Q: What does OFR2 give for ordered Be$_2$Hf$_{0.25}$Zr$_{0.75}$ in No. 69 (remark: doubtful: it includes the strain energy of another functional's geometry)?
A: The ΔE$_{mix}$ vs. P6/mmm Be$_2$Hf and P6/mmm Be$_2$Zr is 0.857 meV per atom.

Task: estimate the DFT (LDA) result for Be4HfZr in C2/m (remark: doubtful: it includes the strain energy of another functional's geometry).
Answer: ΔE$_{mix}$ vs. P6/mmm Be$_2$Hf and P6/mmm Be$_2$Zr 0.484 meV per atom